When a slab model of the orthorhombic Pca21 ZrO2 (011) surface (free-standing, 8 cation layers) (polarization along c, 2 F⁻ adsorbed on the positive surface and 2 O replaced by F on the negative surface per 38 Å² cell) is calculated with r2SCAN+rVV10 (remark: not checked against measurements; it may have no barrier to the lower form; only metastable), the cation Bader charge averaged over cation layer 7 (layer 1 at the positive polar face) is 2.69 e and the cation Bader charge averaged over cation layer 8 (layer 1 at the positive polar face) is 2.62 e.
We ran r2SCAN+rVV10 on a free-standing (110)-oriented anatase TiO2 film (I41/amd, 18 cation layers thick) (adsorbate-free) (remark: not checked against measurements) and found that its mean QTAIM charge of the cations in cation plane 7 from the surface (top and bottom averaged) is 2.36 e, its mean QTAIM charge of the cations in cation plane 8 from the surface (top and bottom averaged) is 2.36 e and its mean QTAIM charge of the cations in cation plane 9 from the surface (top and bottom averaged) is 2.36 e.
When a freestanding 10-cation-layer (010) slab cleaved from bulk C2/m β-Ga2O3 (2 oxygen per 69 Å² of each face exchanged for 2 fluorine apiece, indices for lattice parameters 12.2, 3.0 and 5.8 Å) is calculated with r2SCAN+rVV10 (remark: not checked against measurements), the average cation Bader charge in cation layer 7 (counted from the surface with the higher vacuum level) is 1.96 e, the average cation Bader charge in cation layer 8 (counted from the surface with the higher vacuum level) is 1.95 e, the average cation Bader charge in cation layer 9 (counted from the surface with the higher vacuum level) is 1.96 e and the average cation Bader charge in cation layer 10 (counted from the surface with the higher vacuum level) is 1.96 e.
When Pmn21-HfO2 (polar orthorhombic) as a freestanding (011) slab 8 cation layers thick (indexed to lattice parameters 3.4, 5.1 and 3.8 Å, clean slab, sides designated by its bulk-truncated polarization) is calculated with r2SCAN+rVV10 (remark: not checked against measurements; the film left that phase as it relaxed, and what it became depends on the search; the phase may yet survive in DFT; a lower form may have been missed), the cation Bader charge averaged over cation layer 7 (layer 1 at the positive polar face) is 2.66 e and the cation Bader charge averaged over cation layer 8 (layer 1 at the positive polar face) is 2.63 e.
We ran r2SCAN+rVV10 on a (210)-cut slab of B1-MgO (Fm-3m) with 16 cationic layers and vacuum on both sides (double-sided adsorption, 2 HF per side per (2×1) cell of 39 Å²) (remark: not checked against measurements) and found that its mean QTAIM charge of the cations in cation plane 7 from the surface (top and bottom averaged) is 1.67 e and its mean QTAIM charge of the cations in cation plane 8 from the surface (top and bottom averaged) is 1.67 e.
We ran r2SCAN+rVV10 on a slab model of the orthorhombic Pca21 Hf0.5Zr0.5O2 (101) surface (free-standing, 12 cation layers) (polarization along c, alternating Hf and Zr planes, 1×2 supercell, 1 O²⁻ moved from the negative to the positive surface per 74 Å² cell) (remark: not checked against measurements) and found that its cation Bader charge averaged over cation layer 7 (layer 1 at the positive polar face) is 2.67 e, its cation Bader charge averaged over cation layer 8 (layer 1 at the positive polar face) is 2.67 e, its cation Bader charge averaged over cation layer 9 (layer 1 at the positive polar face) is 2.67 e, its cation Bader charge averaged over cation layer 10 (layer 1 at the positive polar face) is 2.67 e, its cation Bader charge averaged over cation layer 11 (layer 1 at the positive polar face) is 2.66 e and its cation Bader charge averaged over cation layer 12 (layer 1 at the positive polar face) is 2.59 e.